Simulation summary

Compound  Symmetry  Case  measured  Method  Remark  Result
tetragonal CO$_2$ (carbon dioxide)  I$\bar{4}$m2, #119  -  CO2 (solid, Pa-3): density = 1.54 g/cm³ (194.7 K, initial density of shock-experiment sample)  r2SCAN meta-GGA  -  density 3.056 g cm⁻³; average nearest-neighbor distance ⟨d$_{NN}$⟩ 1.389 Å; unit-cell edge length a 7.036 Å; unit-cell parameter c 3.864 Å; average of the 4 shortest interatomic distances from the C site 1.390 Å
Li2CuP  F-43m  -  -  PET-OMat-S (machine-learned potential)  without LO-TO splitting  highest phonon wavenumber at q = 0 (without LO–TO splitting) 428 cm^-1
orthorhombic yttrium gallium telluride YGaTe$_3$  Cmc2$_1$, #36  -  -  r2SCAN+D3(BJ)  -  atomic volume 34 Å3/atom
ZrTiPbO2  Cmcm  -  -  DFT (PBEsol)  without LO-TO splitting  highest phonon wavenumber at q = 0 (without LO–TO splitting) 570 cm^-1
Mg2CdZnS4  R3m  -  -  HSE06 hybrid DFT  -  theoretical E$_g$ 2.1 eV
tetragonal Fe-Au-Cu compound FeAu$_2$Cu  P4/mmm, #123  -  -  PET-OMat-S (machine-learned potential)  -  c$_{44}$ 64.02 GPa; Hill-averaged Poisson ratio 0.383; polycrystalline P-wave velocity 3.566 km s⁻¹; transverse acoustic velocity v$_T$ in polycrystalline form 1.555 km s⁻¹; elastic Debye temperature θ$_D$ 211.7 K
tetragonal Mg-La-Zn compound Mg$_2$LaZn$_2$  I4/mmm, #139  (110) biaxial strain, ε = -3%  -  HSE06 hybrid DFT  -  theoretical E$_g$ 0.0 eV
tetragonal zinc aluminum tin nitride ZnAl$_6$SnN$_8$  P$\bar{4}$2m, #111  -  -  r2SCAN meta-GGA  -  atomic volume 11 Å3/atom
tetragonal Ta-In compound Ta$_3$In  P4/mmm, #123  -  -  GAM  without LO-TO splitting  highest phonon wavenumber at q = 0 (without LO–TO splitting) 196 cm^-1
K3HCl2  P-3m1  -  -  AFQMC  -  crystal binding energy relative to isolated atoms 2.854 eV per atom
tetragonal barium zirconium lead oxide Ba$_2$ZrPbO$_6$  I4/m, #87  -  -  r2SCAN+rVV10  -  softest optical mode frequency at q = 0 (negative if unstable) 24.14 cm^-1
tetragonal Zn-Cu compound Zn$_5$Cu$_4$  I4/mmm, #139  -  -  r2SCAN meta-GGA  without LO-TO splitting  highest phonon wavenumber at q = 0 (without LO–TO splitting) 203 cm^-1
orthorhombic TlInZnSiTe$_4$  I222, #23  ε_[100] = +1%, uniaxial  -  HSE06 hybrid DFT  -  atomic volume 31 Å3/atom
monoclinic ScGe$_2$GaSeS$_4$  Cm, #8  -  -  MACE-MPA-0 (machine-learned potential)  without LO-TO splitting  highest phonon wavenumber at q = 0 (without LO–TO splitting) 300 cm^-1
trigonal Pt$_3$Se$_4$Te$_2$  P3m1, #156  +1.6% [11$\bar{2}$0] uniaxial strain, lateral dimensions fixed  -  HSE06+D3(BJ)  -  theoretical E$_g$ 0.0 eV
tetragonal magnesium lanthanum silicide Mg$_4$LaSi$_3$  P4/mmm, #123  lattice fixed to that of Mg$_4$LaGa$_3$  -  r2SCAN meta-GGA  -  electronic density of states near the Fermi level (within about 0.2 eV) 0.326 states/eV per atom